Computed values

- B19 MoRh, (001)-oriented surface, d_slab = 9.6 Å: PBEsol surface energy σ 2.54 J m⁻²
- Ta2WCu in P4/mmm, No. 123, (110)-oriented surface, d_slab = 6.9 Å: HSE06 (remark: doubtful: it includes the strain energy of another functional's geometry) surface energy σ 2.70 J m⁻²
- Fe5Co6Ga in Immm, No. 71, (001)-oriented surface, d_slab = 6.0 Å: PBEsol surface energy σ 2.84 J m⁻²
- Rh5Zn4Si in P4/mmm, No. 123, (101)-oriented surface, d_slab = 11.6 Å: N12 (remark: doubtful: it includes the strain energy of another functional's geometry) surface energy σ 2.20 J m⁻²
- WAlO4 in P21/c, No. 14, (010)-oriented surface, d_slab = 4.5 Å: PBEsol surface energy σ 1.06 J m⁻²
- CsAcS2 in R3m, No. 160, (11-20)-oriented surface, d_slab = 6.6 Å: HSE06 surface energy σ 0.59 J m⁻²
- Ti2Ge in P-62m, (10-10) surface, 17.9 Å film: PBEsol surface energy σ 2.37 J m⁻²
- TiNbMoCo in Imm2, No. 44, (100)-oriented surface, d_slab = 9.6 Å: r²SCAN (remark: doubtful: it includes the strain energy of another functional's geometry) surface energy σ 2.63 J m⁻²